Calculated properties

compound & space group & system & functional & result \\
\hline
Bi1 Cu1 S1 & P1 & at a temperature of 300 K & r2SCAN meta-GGA & median speed (heat carriers along the worst direction) 0.91 km/s; median lifetime (heat carriers along the worst direction) 2.4 ps \\
Ca1 Sb2 Te4 & R-3m & at a temperature of 300 K & r2SCAN+rVV10 & median speed (heat carriers along the worst direction) 0.86 km/s; median lifetime (heat carriers along the worst direction) 35 ps \\
As1 Mg1 O6 Sb1 & P-31c & at a temperature of 600 K & r2SCAN meta-GGA & median speed (heat carriers along the best direction) 3.3 km/s; median lifetime (heat carriers along the best direction) 4.6 ps \\
Na2PtSe2 & Cmc21 & at 300 K & r2SCAN meta-GGA & median speed (heat carriers along the worst direction) 1.1 km/s; median lifetime (heat carriers along the worst direction) 12 ps \\
BaGdCuTe3 & Cmcm & at 300 K & r2SCAN+rVV10 & median speed (heat carriers along the worst direction) 1.3 km/s; median lifetime (heat carriers along the worst direction) 22 ps \\
SrBPO5 & P3121 & at 300 K & r2SCAN meta-GGA & median speed (heat carriers along the worst direction) 1.6 km/s; median lifetime (heat carriers along the worst direction) 1.3 ps \\
Cs1 O3 V1 & Pbcm & at a temperature of 300 K & r2SCAN meta-GGA & median speed (heat carriers along the worst direction) 1.2 km/s; median lifetime (heat carriers along the worst direction) 2.1 ps \\
Na2Cu2Si4O11 & P-1 & at 600 K & r2SCAN meta-GGA & median speed (heat carriers along the best direction) 2.3 km/s; median lifetime (heat carriers along the best direction) 0.63 ps \\
Al1 In1 O5 Sr2 & Cmc2₁ & at a temperature of 300 K & r2SCAN meta-GGA & median speed (heat carriers along the best direction) 2.3 km/s; median lifetime (heat carriers along the best direction) 4.4 ps \\
ZnAl2SiO6 & C2/c & at 600 K & r2SCAN meta-GGA & median speed (heat carriers along the best direction) 2.8 km/s; median lifetime (heat carriers along the best direction) 2.9 ps \\
VOBr & Pmmn & at 600 K & r2SCAN+U+rVV10 & median speed (heat carriers along the best direction) 2.5 km/s; median lifetime (heat carriers along the best direction) 2.4 ps \\
Bi2 O6 Sr1 & P6₃/mcm & at a temperature of 300 K & r2SCAN meta-GGA & median speed (heat carriers along the best direction) 1.9 km/s; median lifetime (heat carriers along the best direction) 18 ps \\
Bi1 In1 S1 & C2/m & at a temperature of 600 K & r2SCAN+rVV10 & median speed (heat carriers along the best direction) 1.1 km/s; median lifetime (heat carriers along the best direction) 12 ps \\
AgNiPd2O6 & C2/m & at 600 K & r2SCAN+U & median speed (heat carriers along the worst direction) 1.6 km/s; median lifetime (heat carriers along the worst direction) 3.7 ps \\
Ba4 Bi2 O1 & I4mm & at a temperature of 300 K & r2SCAN+rVV10 & median speed (heat carriers along the best direction) 1.2 km/s; median lifetime (heat carriers along the best direction) 9.2 ps \\
GeSe & R-3m & at 600 K & r2SCAN+rVV10 & median speed (heat carriers along the best direction) 1.7 km/s; median lifetime (heat carriers along the best direction) 6.8 ps \\
BaV(PO4)2 & C2/m & at 300 K & r2SCAN+U & median speed (heat carriers along the best direction) 2.5 km/s; median lifetime (heat carriers along the best direction) 1.0 ps \\
Cl2 Si1 Y2 & P-3m1 & at a temperature of 600 K & r2SCAN+rVV10 & median speed (heat carriers along the worst direction) 1.1 km/s; median lifetime (heat carriers along the worst direction) 20 ps \\
paramontroseite VO₂ & - & at a temperature of 300 K & r2SCAN+U & median speed (heat carriers along the best direction) 3.3 km/s; median lifetime (heat carriers along the best direction) 4.7 ps \\
NaGe3P3 & Pmc21 & at 600 K & r2SCAN meta-GGA & median speed (heat carriers along the best direction) 2.3 km/s; median lifetime (heat carriers along the best direction) 4.7 ps \\
CsCd4P3 & P4/mmm & at 300 K & r2SCAN+rVV10 & median speed (heat carriers along the worst direction) 1.1 km/s; median lifetime (heat carriers along the worst direction) 17 ps \\
BaIn2O4 & Pnma & at 600 K & r2SCAN meta-GGA & median speed (heat carriers along the worst direction) 2.1 km/s; median lifetime (heat carriers along the worst direction) 7.4 ps \\
CaGeS2 & Pmc21 & at 300 K & r2SCAN meta-GGA & median speed (heat carriers along the best direction) 2.2 km/s; median lifetime (heat carriers along the best direction) 3.5 ps \\
ordered ZrSe₁.₅S₀.₅ & Pmn2₁ & at a temperature of 300 K & r2SCAN+rVV10 & median speed (heat carriers along the best direction) 2.5 km/s; median lifetime (heat carriers along the best direction) 14 ps \\
Cu1 O6 Ru1 Te1 & C2/c & at a temperature of 300 K & r2SCAN meta-GGA & median speed (heat carriers along the worst direction) 1.7 km/s; median lifetime (heat carriers along the worst direction) 8.1 ps \\
Mn1 O6 Rh1 Te1 & P-31c & at a temperature of 600 K & r2SCAN+U & median speed (heat carriers along the best direction) 2.8 km/s; median lifetime (heat carriers along the best direction) 3.9 ps \\
WMo3Se8 & P-6m2 & at 600 K & r2SCAN+rVV10 & median speed (heat carriers along the worst direction) 1.4 km/s; median lifetime (heat carriers along the worst direction) 74 ps \\
Ba1 O9 Ti4 & Pmmn & at a temperature of 300 K & r2SCAN meta-GGA & median speed (heat carriers along the best direction) 2.1 km/s; median lifetime (heat carriers along the best direction) 0.73 ps \\
K2 O3 Sn1 & Pnma & at a temperature of 300 K & r2SCAN meta-GGA & median speed (heat carriers along the best direction) 2.4 km/s; median lifetime (heat carriers along the best direction) 0.78 ps \\
O1 Sb1 Y1 Zn1 & P4/nmm & at a temperature of 600 K & r2SCAN meta-GGA & median speed (heat carriers along the best direction) 1.9 km/s; median lifetime (heat carriers along the best direction) 0.92 ps \\
As3 Ge3 K1 & Pnma & at a temperature of 300 K & r2SCAN+rVV10 & median speed (heat carriers along the best direction) 1.7 km/s; median lifetime (heat carriers along the best direction) 11 ps \\
Li2 Ni1 O2 & Immm & at a temperature of 300 K & r2SCAN+U & median speed (heat carriers along the worst direction) 2.6 km/s; median lifetime (heat carriers along the worst direction) 16 ps \\